Simulation summary

According to HSE06, C on O's site next to Zr on Hf's site in monoclinic HfO2 (P21/c) (charge +1, spin 1/2, on the O site with 3 Hf at a mean 2.08 Å, about C1 symmetry, nucleus: Hf with 7 O at 2.05 to 2.24 Å, 2.99 Å from the atom with the most spin) (remark: the isotropic part lacks core polarization) has an A_iso(¹⁷⁷Hf) of 7.38 MHz and a ¹⁷⁷Hf anisotropic hyperfine parameter b (A∥ = a + 2b) of 0.98 MHz.